TiN(111), with a full layer of NH in the places of the next N, reaction N-H* + Hf(NMe2)4 → N-Hf(NMe2)3* + HNMe2 (first ligand exchange), 0.93 nm² cell | r2SCAN+rVV10 (remark: not checked against measurements; includes a rearrangement after desorption) | energy required to desorb the gaseous product: -0.64 eV
rutile-type TiO₂ with 2 substitutional Al on the Ti sublattice and 1 vacancy on the O sublattice per 8-formula-unit cell, lowest arrangement found, (101) film strained 50% of the way to the lattice of MoO2, space group P1, the ideal rutile cell's axes | PBEsol on r2SCAN+rVV10 geometries (remark: not checked against measurements) | mean Al Born charge Z* parallel to a: 3.39 e | avg. Al Born effective charge (BEC, bb component): 3.50 e | average dynamical effective charge of aluminum in the c direction: 3.54 e | mean Ti Born charge Z* parallel to a: 4.86 e | avg. Ti Born effective charge (BEC, bb component): 5.01 e | average dynamical effective charge of titanium in the c direction: 6.33 e
tungsten disilicide (space group #139), C11b structure, in shear on (001) along [100], other stresses relaxed | r2SCAN meta-GGA | stiffness of the softest long-wavelength acoustic mode at a shear strain of 14%: 133.0 GPa | stiffness of the softest long-wavelength acoustic mode at a shear strain of 21%: 96.8 GPa
Pca2₁ ZrO₂ with 3.12% Ba on cation sites, compensated by vacancies on 1.56% of O sites, (111) film at -1% biaxial strain, one quasi-random Zr31BaO63 cell, uniform polarization reversal with oxygen crossing the cation planes, through Pbcm | r2SCAN meta-GGA (remark: the same calculation in r2SCAN+rVV10 missed its lab check; real films switch at far lower fields) | intrinsic coercive field from the maximum slope of the switching path, forward: 15.5 MV/cm | intrinsic coercive field for backward switching, from the steepest slope of the energy path: 14.9 MV/cm
hydroxylated In₂O₃ (bixbyite) (111), 3.4 bridging OH/nm^2, reaction O-Sn(NMe2)3* + H2O → O-Sn(NMe2)2(OH)* + HNMe2 (co-reactant's ligand exchange; following O-H* + Sn(NMe2)4 → O-Sn(NMe2)3* + HNMe2; the grafted Sn is bonded to one O of the surface), 1.78 nm² cell | rev-vdW-DF2//r2SCAN+rVV10 (remark: not checked against measurements) | precursor-state adsorption energy before reaction (negative = bound): -0.69 eV | ΔE_rxn from the separated reactants to the separated products: -0.38 eV | reaction energy ΔE, separated reactants → adsorbed products (before desorption): -1.48 eV | energy required to desorb the gaseous product: 1.11 eV
the gas-phase reaction SeH(NEt2) → SeH(NHEt) + C2H4 | PBE0-D3(BJ) (remark: not checked against measurements) | reaction enthalpy change, ΔH_rxn (298 K): 95.0 kJ/mol | entropy of reaction, ΔS_rxn (T = 298 K, P = 1 bar): 170 J/(mol K)
low-density amorphous InGaZnO₄ (4.75 g/cm³), In atom (bonded to 4 O; to 5 O without the defect; 3.37 Å from the defect) at an O vacancy holding two H (charge +2; as one H on metal and a hydroxyl; the missing O was bonded to 2 In and 1 Zn; nearest metals In at 2.0 Å, Zn at 2.5 Å, Zn at 2.8 Å, Zn at 3.7 Å and Ga at 4.0 Å) | r2SCAN meta-GGA (remark: not checked against measurements; a learned potential made the glass; includes a lasting rearrangement of the glass; without the cell's charged background, about 0.2 eV higher per unit of positive charge; with the core hole its sign may differ) | initial-state indium 1s core-electron binding energy minus its mean value in the film without defects: 0.48 eV | ΔEB(In 1s, initial state) with respect to the same site in the defect-free cell: 0.39 eV
InCp adsorbed on bare β-Ga2O3(010), coverage 0.73 per nm², intact | RPBE-D3//r2SCAN+rVV10 (remark: not checked against measurements; partly dissociated, with a bond stretched by over 18%; the surface is metastable, as it has a lower form) | E_slab+ads − E_slab − E_ads,free: -1.90 eV